Calculated properties

Within HSE06 + Boltzmann transport with a constant relaxation time, tetragonal Ga5Ni (I4/mcm, No. 140) (r2SCAN-optimized geometry) (remark: the same calculation in r2SCAN missed its lab check on Hall coefficients for a constant mean free path; the mean Hall coefficient's sign depends on the scattering that is assumed; so anisotropic that a polycrystal's value can lie far from the mean) is found to have an ordinary RH (B ∥ a, B → 0, 295 K) of 3.08 ×10⁻¹⁰ m³/C, a normal Hall coefficient at 295 K in a weak magnetic field parallel to c (negative for n-type conduction) of 1.60 ×10⁻¹⁰ m³/C and a direction-averaged ordinary low-field Hall coefficient RH at 295 K (negative for electrons) of 2.58 ×10⁻¹⁰ m³/C. Within LAK + Boltzmann transport with a constant relaxation time, tetragonal InLu2Ni2 (P4/mbm, No. 127) (r2SCAN-optimized geometry) (remark: the same calculation in r2SCAN missed its lab check on Hall coefficients for a constant mean free path) is found to have an ordinary RH (B ∥ a, B → 0, 295 K) of -1.65 ×10⁻¹⁰ m³/C, a normal Hall coefficient at 295 K in a weak magnetic field parallel to c (negative for n-type conduction) of -3.00 ×10⁻¹⁰ m³/C and a direction-averaged ordinary low-field Hall coefficient RH at 295 K (negative for electrons) of -2.10 ×10⁻¹⁰ m³/C. C15 LaRh2 (Fd-3m) (r2SCAN structure) was studied in HSE06 + Boltzmann transport with a constant relaxation time (remark: the same calculation in r2SCAN missed its lab check on Hall coefficients for a constant mean free path), where its initial slope dρ_H/dB of the ordinary Hall resistivity at 295 K (negative if electron-like) equals 2.08 ×10⁻¹⁰ m³/C. NbBe12 (I4/mmm) (r2SCAN structure) was studied in LAK + Boltzmann transport with a constant relaxation time (remark: the same calculation in r2SCAN missed its lab check on Hall coefficients for a constant mean free path), where its ordinary RH (B ∥ a, B → 0, 295 K) equals 4.55 ×10⁻¹⁰ m³/C, its normal Hall coefficient at 295 K in a weak magnetic field parallel to c (negative for n-type conduction) equals 9.23 ×10⁻¹⁰ m³/C and its direction-averaged ordinary low-field Hall coefficient RH at 295 K (negative for electrons) equals 6.11 ×10⁻¹⁰ m³/C. Ta5Ge3B (P63/mcm) (r2SCAN structure) was studied in r2SCAN with spin–orbit coupling + Boltzmann transport with a constant relaxation time (remark: the same calculation in r2SCAN missed its lab check on Hall coefficients for a constant mean free path; a component's sign depends on the scattering that is assumed), where its ordinary RH (B ∥ a, B → 0, 295 K) equals -5.43 ×10⁻¹⁰ m³/C, its normal Hall coefficient at 295 K in a weak magnetic field parallel to c (negative for n-type conduction) equals -1.30 ×10⁻¹⁰ m³/C and its direction-averaged ordinary low-field Hall coefficient RH at 295 K (negative for electrons) equals -4.06 ×10⁻¹⁰ m³/C. Within HSE06 + Boltzmann transport with a constant relaxation time, orthorhombic BaNi2Si2 (Cmcm, No. 63) (r2SCAN-relaxed structure, b < a < c) (remark: the same calculation in r2SCAN missed its lab check on Hall coefficients for a constant mean free path; the mean Hall coefficient's sign depends on the scattering that is assumed) is found to have an ordinary RH (B ∥ a, B → 0, 295 K) of 1.83 ×10⁻¹⁰ m³/C, an ordinary low-field Hall coefficient RH for B ∥ b at 295 K (negative for electrons) of 7.80 ×10⁻¹⁰ m³/C, a normal Hall coefficient at 295 K in a weak magnetic field parallel to c (negative for n-type conduction) of -4.94 ×10⁻¹⁰ m³/C and a direction-averaged ordinary low-field Hall coefficient RH at 295 K (negative for electrons) of 1.56 ×10⁻¹⁰ m³/C. monoclinic chromium diphosphide (C2/m, No. 12) (r2SCAN-relaxed structure, b < c < a) was studied in PBEsol + Boltzmann transport with a constant relaxation time (remark: the same calculation in r2SCAN missed its lab check on Hall coefficients for a constant mean free path; a component's sign depends on the scattering that is assumed; so anisotropic that a polycrystal's value can lie far from the mean), where its direction-averaged ordinary low-field Hall coefficient RH at 295 K (negative for electrons) equals -3.38 ×10⁻¹⁰ m³/C. Within r2SCAN + Boltzmann transport with a constant relaxation time, tetragonal Al3Ru2 (I4/mmm, No. 139) (r2SCAN-optimized geometry) (remark: this method missed its lab check on Hall coefficients for a constant mean free path; so anisotropic that a polycrystal's value can lie far from the mean) is found to have an ordinary RH (B ∥ a, B → 0, 295 K) of 3.99 ×10⁻¹⁰ m³/C, a normal Hall coefficient at 295 K in a weak magnetic field parallel to c (negative for n-type conduction) of 2.96 ×10⁻¹⁰ m³/C and a direction-averaged ordinary low-field Hall coefficient RH at 295 K (negative for electrons) of 3.65 ×10⁻¹⁰ m³/C. hexagonal Rh3Si2Y (P6/mmm, No. 191) (r2SCAN-optimized geometry) was studied in r2SCAN + Boltzmann transport with a constant mean free path (remark: this method missed its lab check; so anisotropic that a polycrystal's value can lie far from the mean), where its ordinary RH (B ∥ a, B → 0, 295 K) equals 0.122 ×10⁻¹⁰ m³/C, its normal Hall coefficient at 295 K in a weak magnetic field parallel to c (negative for n-type conduction) equals -11.1 ×10⁻¹⁰ m³/C and its direction-averaged ordinary low-field Hall coefficient RH at 295 K (negative for electrons) equals -3.60 ×10⁻¹⁰ m³/C. hexagonal GeNi2Sr (P6_3/mmc, No. 194) (r2SCAN-optimized geometry) was studied in r2SCAN with spin–orbit coupling + Boltzmann transport with a constant mean free path (remark: the same calculation in r2SCAN missed its lab check; so anisotropic that a polycrystal's value can lie far from the mean), where its ordinary RH (B ∥ a, B → 0, 295 K) equals -1.71 ×10⁻¹⁰ m³/C, its normal Hall coefficient at 295 K in a weak magnetic field parallel to c (negative for n-type conduction) equals 0.432 ×10⁻¹⁰ m³/C and its direction-averaged ordinary low-field Hall coefficient RH at 295 K (negative for electrons) equals -0.997 ×10⁻¹⁰ m³/C. Within r2SCAN with spin–orbit coupling + Boltzmann transport with a constant mean free path, orthorhombic Ge3Rh5 (Pbam, No. 55) (at the r2SCAN equilibrium geometry, lattice constants ordered c < a < b) (remark: the same calculation in r2SCAN missed its lab check; a component's sign depends on the scattering that is assumed) is found to have an ordinary RH (B ∥ a, B → 0, 295 K) of 2.88 ×10⁻¹⁰ m³/C, an ordinary low-field Hall coefficient RH for B ∥ b at 295 K (negative for electrons) of 2.02 ×10⁻¹⁰ m³/C, a normal Hall coefficient at 295 K in a weak magnetic field parallel to c (negative for n-type conduction) of -0.506 ×10⁻¹⁰ m³/C and a direction-averaged ordinary low-field Hall coefficient RH at 295 K (negative for electrons) of 1.46 ×10⁻¹⁰ m³/C. Within r2SCAN with spin–orbit coupling + Boltzmann transport with a constant relaxation time, hexagonal Bi2S6Ta3 (P6_3/mcm, No. 193) (r2SCAN-optimized geometry) (remark: the same calculation in r2SCAN missed its lab check on Hall coefficients for a constant mean free path) is found to have an ordinary RH (B ∥ a, B → 0, 295 K) of 15.0 ×10⁻¹⁰ m³/C, a normal Hall coefficient at 295 K in a weak magnetic field parallel to c (negative for n-type conduction) of 16.3 ×10⁻¹⁰ m³/C and a direction-averaged ordinary low-field Hall coefficient RH at 295 K (negative for electrons) of 15.4 ×10⁻¹⁰ m³/C. LaRu3Si2 (P6/mmm) (r2SCAN structure) was studied in r2SCAN with spin–orbit coupling + Boltzmann transport with a constant relaxation time (remark: the same calculation in r2SCAN missed its lab check on Hall coefficients for a constant mean free path; the mean Hall coefficient's sign depends on the scattering that is assumed; so anisotropic that a polycrystal's value can lie far from the mean), where its ordinary RH (B ∥ a, B → 0, 295 K) equals 7.94 ×10⁻¹⁰ m³/C, its normal Hall coefficient at 295 K in a weak magnetic field parallel to c (negative for n-type conduction) equals -12.1 ×10⁻¹⁰ m³/C and its direction-averaged ordinary low-field Hall coefficient RH at 295 K (negative for electrons) equals 1.26 ×10⁻¹⁰ m³/C. Within r2SCAN + Boltzmann transport with a constant relaxation time, In (I4/mmm) (r2SCAN structure) (remark: this method missed its lab check on Hall coefficients for a constant mean free path; the mean Hall coefficient's sign depends on the scattering that is assumed) is found to have an ordinary RH (B ∥ a, B → 0, 295 K) of -0.414 ×10⁻¹⁰ m³/C, a normal Hall coefficient at 295 K in a weak magnetic field parallel to c (negative for n-type conduction) of 0.288 ×10⁻¹⁰ m³/C and a direction-averaged ordinary low-field Hall coefficient RH at 295 K (negative for electrons) of -0.180 ×10⁻¹⁰ m³/C. triclinic Hf3Ni7 (P-1, No. 2) (r2SCAN-relaxed structure, a < b < c) was studied in PBEsol + Boltzmann transport with a constant relaxation time (remark: the same calculation in r2SCAN missed its lab check on Hall coefficients for a constant mean free path), where its direction-averaged ordinary low-field Hall coefficient RH at 295 K (negative for electrons) equals 3.82 ×10⁻¹⁰ m³/C. Within PBEsol + Boltzmann transport with a constant mean free path, Mg2Ni3Si Laves phase (r2SCAN-optimized geometry) (remark: the same calculation in r2SCAN missed its lab check; a component's sign depends on the scattering that is assumed; so anisotropic that a polycrystal's value can lie far from the mean) is found to have an ordinary RH (B ∥ a, B → 0, 295 K) of 2.42 ×10⁻¹⁰ m³/C, a normal Hall coefficient at 295 K in a weak magnetic field parallel to c (negative for n-type conduction) of 3.67 ×10⁻¹⁰ m³/C and a direction-averaged ordinary low-field Hall coefficient RH at 295 K (negative for electrons) of 2.84 ×10⁻¹⁰ m³/C. Within HSE06 + Boltzmann transport with a constant mean free path, monoclinic Nb7P4 (C2/m, No. 12) (r2SCAN-relaxed structure, b < c < a) (remark: the same calculation in r2SCAN missed its lab check) is found to have a direction-averaged ordinary low-field Hall coefficient RH at 295 K (negative for electrons) of -2.93 ×10⁻¹⁰ m³/C. Within PBEsol + Boltzmann transport with a constant mean free path, L12 LaTl3 (r2SCAN-optimized geometry) (remark: the same calculation in r2SCAN missed its lab check; the mean Hall coefficient's sign depends on the scattering that is assumed) is found to have an initial slope dρ_H/dB of the ordinary Hall resistivity at 295 K (negative if electron-like) of 1.06 ×10⁻¹⁰ m³/C. HfSb (Cmcm) (r2SCAN structure, axes a < b < c) was studied in HSE06 + Boltzmann transport with a constant mean free path (remark: the same calculation in r2SCAN missed its lab check; the mean Hall coefficient's sign depends on the scattering that is assumed), where its ordinary RH (B ∥ a, B → 0, 295 K) equals 1.04 ×10⁻¹⁰ m³/C, its ordinary low-field Hall coefficient RH for B ∥ b at 295 K (negative for electrons) equals 7.42 ×10⁻¹⁰ m³/C, its normal Hall coefficient at 295 K in a weak magnetic field parallel to c (negative for n-type conduction) equals 3.06 ×10⁻¹⁰ m³/C and its direction-averaged ordinary low-field Hall coefficient RH at 295 K (negative for electrons) equals 3.84 ×10⁻¹⁰ m³/C. tetragonal Te2Y (P4/nmm, No. 129) (r2SCAN-optimized geometry) was studied in r2SCAN with spin–orbit coupling + Boltzmann transport with a constant mean free path (remark: the same calculation in r2SCAN missed its lab check; without dispersion, so weakly bound layers or chains may lie too far apart; may not be converged; so anisotropic that a polycrystal's value can lie far from the mean; numerically unsure, as it hardly conducts in one direction), where its ordinary RH (B ∥ a, B → 0, 295 K) equals -24.8 ×10⁻¹⁰ m³/C, its normal Hall coefficient at 295 K in a weak magnetic field parallel to c (negative for n-type conduction) equals -0.068 ×10⁻¹⁰ m³/C and its direction-averaged ordinary low-field Hall coefficient RH at 295 K (negative for electrons) equals -16.5 ×10⁻¹⁰ m³/C. Ni3B (Pnma) (r2SCAN structure, axes c < a < b) was studied in PBEsol + Boltzmann transport with a constant relaxation time (remark: the same calculation in r2SCAN missed its lab check on Hall coefficients for a constant mean free path; a component's sign depends on the scattering that is assumed), where its ordinary RH (B ∥ a, B → 0, 295 K) equals 0.152 ×10⁻¹⁰ m³/C, its ordinary low-field Hall coefficient RH for B ∥ b at 295 K (negative for electrons) equals -0.413 ×10⁻¹⁰ m³/C, its normal Hall coefficient at 295 K in a weak magnetic field parallel to c (negative for n-type conduction) equals -2.06 ×10⁻¹⁰ m³/C and its direction-averaged ordinary low-field Hall coefficient RH at 295 K (negative for electrons) equals -0.775 ×10⁻¹⁰ m³/C. YCuAl (P-62m) (r2SCAN structure) was studied in r2SCAN + Boltzmann transport with a constant mean free path (remark: this method missed its lab check), where its ordinary RH (B ∥ a, B → 0, 295 K) equals 1.31 ×10⁻¹⁰ m³/C, its normal Hall coefficient at 295 K in a weak magnetic field parallel to c (negative for n-type conduction) equals 0.855 ×10⁻¹⁰ m³/C and its direction-averaged ordinary low-field Hall coefficient RH at 295 K (negative for electrons) equals 1.16 ×10⁻¹⁰ m³/C. CoBe12 (I4/mmm) (r2SCAN structure) was studied in r2SCAN + Boltzmann transport with a constant mean free path (remark: this method missed its lab check), where its ordinary RH (B ∥ a, B → 0, 295 K) equals 5.02 ×10⁻¹⁰ m³/C, its normal Hall coefficient at 295 K in a weak magnetic field parallel to c (negative for n-type conduction) equals -4.37 ×10⁻¹⁰ m³/C and its direction-averaged ordinary low-field Hall coefficient RH at 295 K (negative for electrons) equals 1.89 ×10⁻¹⁰ m³/C. Within r2SCAN + Boltzmann transport with a constant mean free path, cubic Laves phase LaPt2 (r2SCAN-optimized geometry) (remark: this method missed its lab check) is found to have an initial slope dρ_H/dB of the ordinary Hall resistivity at 295 K (negative if electron-like) of 17.4 ×10⁻¹⁰ m³/C. Within HSE06 + Boltzmann transport with a constant mean free path, D1a Ni4W (r2SCAN-optimized geometry) (remark: the same calculation in r2SCAN missed its lab check) is found to have an ordinary RH (B ∥ a, B → 0, 295 K) of 0.726 ×10⁻¹⁰ m³/C, a normal Hall coefficient at 295 K in a weak magnetic field parallel to c (negative for n-type conduction) of 0.479 ×10⁻¹⁰ m³/C and a direction-averaged ordinary low-field Hall coefficient RH at 295 K (negative for electrons) of 0.644 ×10⁻¹⁰ m³/C. Within r2SCAN + Boltzmann transport with a constant mean free path, orthorhombic GaLuPt (Pnma, No. 62) (r2SCAN-relaxed structure, b < a < c) (remark: this method missed its lab check; a component's sign depends on the scattering that is assumed; the bands' parts of the mean Hall coefficient nearly cancel, so unequal scattering could change even its sign; so anisotropic that a polycrystal's value can lie far from the mean) is found to have an ordinary RH (B ∥ a, B → 0, 295 K) of 2.65 ×10⁻¹⁰ m³/C, an ordinary low-field Hall coefficient RH for B ∥ b at 295 K (negative for electrons) of -0.075 ×10⁻¹⁰ m³/C, a normal Hall coefficient at 295 K in a weak magnetic field parallel to c (negative for n-type conduction) of -0.757 ×10⁻¹⁰ m³/C and a direction-averaged ordinary low-field Hall coefficient RH at 295 K (negative for electrons) of 0.607 ×10⁻¹⁰ m³/C. hexagonal InMg3 (P6_3/mmc, No. 194) (r2SCAN-optimized geometry) was studied in r2SCAN + Boltzmann transport with a constant relaxation time (remark: this method missed its lab check on Hall coefficients for a constant mean free path; the mean Hall coefficient's sign depends on the scattering that is assumed), where its ordinary RH (B ∥ a, B → 0, 295 K) equals 0.230 ×10⁻¹⁰ m³/C, its normal Hall coefficient at 295 K in a weak magnetic field parallel to c (negative for n-type conduction) equals -0.232 ×10⁻¹⁰ m³/C and its direction-averaged ordinary low-field Hall coefficient RH at 295 K (negative for electrons) equals 0.076 ×10⁻¹⁰ m³/C. Within r2SCAN with spin–orbit coupling + Boltzmann transport with a constant mean free path, cubic Cu2GeLi (Fm-3m, No. 225) (r2SCAN-optimized geometry) (remark: the same calculation in r2SCAN missed its lab check) is found to have an initial slope dρ_H/dB of the ordinary Hall resistivity at 295 K (negative if electron-like) of 1.59 ×10⁻¹⁰ m³/C. Within r2SCAN with spin–orbit coupling + Boltzmann transport with a constant mean free path, Pt5TlSi (P4/mmm) (r2SCAN structure) (remark: the same calculation in r2SCAN missed its lab check) is found to have an ordinary RH (B ∥ a, B → 0, 295 K) of 6.00 ×10⁻¹⁰ m³/C, a normal Hall coefficient at 295 K in a weak magnetic field parallel to c (negative for n-type conduction) of 2.53 ×10⁻¹⁰ m³/C and a direction-averaged ordinary low-field Hall coefficient RH at 295 K (negative for electrons) of 4.84 ×10⁻¹⁰ m³/C. hexagonal Ge3Zr5 (P6_3/mcm, No. 193) (r2SCAN-optimized geometry) was studied in r2SCAN + Boltzmann transport with a constant relaxation time (remark: this method missed its lab check on Hall coefficients for a constant mean free path), where its ordinary RH (B ∥ a, B → 0, 295 K) equals -0.152 ×10⁻¹⁰ m³/C, its normal Hall coefficient at 295 K in a weak magnetic field parallel to c (negative for n-type conduction) equals 13.2 ×10⁻¹⁰ m³/C and its direction-averaged ordinary low-field Hall coefficient RH at 295 K (negative for electrons) equals 4.30 ×10⁻¹⁰ m³/C. Within r2SCAN + Boltzmann transport with a constant relaxation time, L21 InNi2Ti (r2SCAN-optimized geometry) (remark: this method missed its lab check on Hall coefficients for a constant mean free path; the lattice has imaginary phonons at 295 K in one or more functionals; the mean Hall coefficient's sign depends on the scattering that is assumed) is found to have an initial slope dρ_H/dB of the ordinary Hall resistivity at 295 K (negative if electron-like) of 0.419 ×10⁻¹⁰ m³/C. LaMo6S8 (R-3) (r2SCAN structure) was studied in r2SCAN + Boltzmann transport with a constant mean free path (remark: this method missed its lab check; so anisotropic that a polycrystal's value can lie far from the mean), where its ordinary RH (B ∥ a, B → 0, 295 K) equals 8.50 ×10⁻¹⁰ m³/C, its normal Hall coefficient at 295 K in a weak magnetic field parallel to c (negative for n-type conduction) equals 29.0 ×10⁻¹⁰ m³/C and its direction-averaged ordinary low-field Hall coefficient RH at 295 K (negative for electrons) equals 15.3 ×10⁻¹⁰ m³/C.